{"formula": "w-AlN", "case": "Tc-for-Al substitution (Tc_Al), charge -2, spin 2, about Cs symmetry, nucleus: Al with 4 N at 1.82 to 1.91 Å, 3.33 Å from the atom with the most spin, mean of 2 alike", "xc": "hybrid DFT (HSE06)", "remark": "the isotropic part lacks core polarization", "a_iso(²⁷Al) [MHz]": 3.64, "b(²⁷Al) = (A_∥ − A_iso)/2 [MHz]": 0.43}
{"formula": "θ-Al₂O₃", "sg": "#12", "case": "Hf-Hf pair (Hf_Al–Hf_Al), charge +1, spin 1/2, on the Al site with 6 O at a mean 1.93 Å and the Al site with 6 O at a mean 1.93 Å, about Cs symmetry, nucleus: Al with 6 O at 1.83 to 2.05 Å, 3.15 Å from the atom with the most spin", "xc": "DD-PBE0 on HSE06 geometries", "remark": "the isotropic part lacks core polarization", "a_iso(²⁷Al) [MHz]": 7.75, "b(²⁷Al) = (A_∥ − A_iso)/2 [MHz]": 0.50}